We ran r²SCAN on PuCm₆O₁₂ (R3̄) and found that its formation enthalpy is -3.4 eV per atom.

We ran HSE on LiSrTa₂O₆F (Imma) and found that its calculated Eg is 5.3 eV.

We ran HSE on Na₃InBr₆ (P3̄1c) and found that its calculated lowest direct bandgap is 4.12 eV, its calculated band gap with SOC is 3.96 eV and its calculated minimum vertical band gap in the presence of SOC is 3.96 eV.

When RbSnCl₂F (P2₁/m) is calculated with r²SCAN+rVV10, the energy above the convex hull is 0.0 meV atom⁻¹, the cohesion energy is 3.61 eV per atom, the ρ_calc is 3.85 g cm⁻³ and the formation energy E_f calculated with spin–orbit coupling (SOC) is -2.046 eV per atom.

When CaAuInAl (Cmc2₁) is calculated with r²SCAN, the reflectivity at 450 nm is 61 %, the reflectivity at 550 nm is 53 %, the reflectivity at 633 nm is 56 % and the reflectivity at 650 nm is 56 %.

When the 121Sb Mössbauer spectrum of Sm3Pt7Sb4 (C2/m) is calculated with r²SCAN, the average Mössbauer isomer shift (IS) referenced to InSb is 1.40 mm/s.

When NaBi₃O₄I₂ (Amm2) is calculated with r²SCAN shifted to the HSE06 gap, the refractive index at 589 nm for light polarized along a is 2.58, the n (E ∥ b, λ = 589 nm) is 2.59 and the c-axis refractive index at 589 nm is 2.41.

We ran r²SCAN on Zr₂NiSi (P2₁/m) and found that its absorption cross section per particle volume (C_abs/V) for a small sphere immersed in water, 400 to 700 nm is 18 μm²/μm³ and its absorption cross section per particle volume (C_abs/V) for a small sphere immersed in water, 700 to 1350 nm is 6.3 μm²/μm³.

We ran r²SCAN on LiAsO₃ (C2/c) and found that its incompressibility is 53 GPa.

We ran HSE on BaMnNpO5 (C2/c) and found that its calculated Eg is 2.4 eV.

We ran r²SCAN on ScNiGa₂ (Cmcm) and found that its CIELAB lightness L* is 77, its CIE a* is -1, its CIELAB b* is 6 and its CIELAB chroma C* is 6.

When Dy₃Mn₃Ga₂Si (P6̄2m) is calculated with r²SCAN, the bare plasma frequency ωpl is 1.67 eV, the rms band velocity at the Fermi level is 2.02 ×10⁵ m/s, the ρλ is 43.0 ×10⁻¹⁶ Ω m², the lowest plasma frequency ωp is 0.83 eV, the max. plasma freq. is 2.64 eV and the best-axis ρλ is 18.9 ×10⁻¹⁶ Ω m².